Q: What does RPBE//rev-vdW-DF2 give for the reaction Ir(acac)(CO)* → Ir(CO)* + acac* on Al/Ir-terminated IrAl(110) (acac: acetylacetonate) (remark: this method puts whole depositions too far uphill)?
A: The reaction energy at infinite separation of the adsorbed species is -0.08 eV.

Task: estimate the PBE0-D3(BJ)//ωB97X-D3(BJ) result for the gas-phase ion-pair formation e⁻ + TaCl4(NSi2H6) → TaCl3(NSi2H6)⁺ + Cl⁻ + e⁻ (remark: not checked against measurements).
Answer: thermochemical threshold at 0 K 6.73 eV

Task: estimate the r2SCAN result for an O atom (bonded to 3 In and 1 Ga; 3.40 Å from the defect) at interstitial H (charge -1; as a hydroxyl; nearest metals Ga at 2.5 Å, Ga at 2.6 Å, Ga at 2.9 Å, Ga at 3.0 Å and Zn at 3.2 Å) in amorphous In-Ga-Zn oxide (In:Ga:Zn = 1:2:1) (remark: such values missed their lab check; a learned potential made the glass; metals trap two of the electrons, and in HSE06 such forms are almost never as stable as charge +1).
Answer: ¹⁷O C_Q -2.61 MHz and asymmetry parameter η of the electric field gradient tensor 0.83

Task: estimate the PBEsol + Landauer transport result for the Σ5 (210) symmetric tilt grain boundary about the [001] axis in L12 Al₃Sc, with Ti substituting for Sc (segregant areal density 0.89 nm^-2) (remark: the same calculation in r2SCAN missed its lab check on pure metals' clean boundaries; may not be converged).
Answer: impurity-induced excess boundary resistance (resistance × area) 0.020 fΩ m², specific resistance 1.50 fΩ m², mean probability of electron backscattering at the interface 46.5 % and ballistic Landauer conductance per unit area 0.3094 ×10¹⁵ S/m²

Task: estimate the r2SCAN+rVV10 result for Si-substituted wurtzite AlN (cation-site fraction 6.25%) with compensating cation vacancies (cation-site fraction 2.08%) (stress-free, Al₄₄Si₃N₄₈ SQS supercell, one configuration, monodomain).
Answer: frozen-ion piezoelectric constant e33 -0.43 C/m2, internal-strain term of e33 1.94 C/m2 and clamped-ion elastic modulus C33 481 GPa

Q: What does LAK + Boltzmann transport with a constant mean free path give for hexagonal ScAgSn (P6̄2m) (r2SCAN-relaxed structure) (remark: not checked against measurements)?
A: The three-axis average of the transverse orbital MR at a field-mean free path product of 100 T nm is 1.5 %, the three-axis average of the transverse orbital MR at a field-mean free path product of 1000 T nm is 67 %, the longitudinal orbital MR (three-axis average, field × mean free path = 100 T nm) is 0.49 % and the longitudinal orbital MR (three-axis average, field × mean free path = 1000 T nm) is 12 %.

Task: estimate the optB88-vdW//rev-vdW-DF2 result for cyclo[C(CHCH₂)CHCHCHCHCH]* → cyclo[C(CHCH)CHCHCHCHCH]* + H* on Ru(0001) (remark: the same calculation in rev-vdW-DF2 missed its lab check).
Answer: activation energy from the adsorbed reactant 0.57 eV and ETS relative to the gas-phase reactant -2.82 eV

Task: estimate the ωB97M-V//ωB97X-D3(BJ) result for the product complex of the gas-phase protolysis CoCp2 + HCOOH → Co(HCOO)Cp + CpH (calculated as a doublet) (remark: not checked against measurements).
Answer: enthalpy at 298 K with respect to the infinitely separated reactants 7.8 kJ/mol